crystal	case	functional	remark	ΔV_vac relative to the unmodified surface, referenced to the bulk-like potential in the slab interior [eV]
fluorinated rutile GeO2(110), with 5.6 terminal F and 5.6 bridging F per nm², after adsorbing 3.7 HF per nm²	1.07 nm² cell	RPBE//r²SCAN+rVV10	a rebuilt layer, which a real surface needn't reach; sensitive to the slab's thickness	-0.32